DFT results

- monoclinic Bi2Mg7O10 (No. 4): r2SCAN+U calculated density 5.75 g cm⁻³, decomposition energy (negative if stable) 41 meV/atom
- monoclinic Sm2OS2 (No. 14): r2SCAN meta-GGA bulk modulus 93 GPa
- orthorhombic LuHfTaO6 (No. 19): HSE06 hybrid DFT (remark: without LO-TO splitting) ω_max(Γ) 857 cm-1
- orthorhombic Sr4Ni3O10 (No. 61): r2SCAN meta-GGA calculated density 5.48 g cm⁻³, decomposition energy (negative if stable) 24 meV/atom, atomisation energy per atom 4.96 eV/atom
- rhombohedral TlO(OH) (No. 160): r2SCAN+rVV10 exfoliation energy 63.6 meV/Å^2, non-dispersion part of the exfoliation energy 49.1 meV/Å^2
- CsYSe2 (R-3m), (10-14) surface: r2SCAN+rVV10 ionization potential (IP) 4.53 eV
- MgCd3Te4 (I-42m): r2SCAN meta-GGA magnetic moment per atom 0.00 μB per atom
- orthorhombic CrTa2O8 (No. 62): r2SCAN meta-GGA magnetic moment per atom 0.00 μB per atom